First-principles data

BaY4In5(101) slab [P4/mmm, No. 123], 11.1 Å thick layer / PBEsol / work function: 3.32 eV
La2OSe2 [Cmcm, No. 63] / PBEsol / conduction-band effective mass: 0.53 m₀
TlMnAsI6(11-20) slab [P312, No. 149], 7.3 Å thick layer / PBEsol / largest local spin magnetic moment μ_spin: 4.299 Bohr magnetons
ScInO3 [R3, No. 146], neutral V_In (site 2 of 2), 40-atom supercell, elemental reference states / rMS-RPBEl (remark: doubtful: it includes the strain energy of another functional's geometry) / energy of formation: 6.74 eV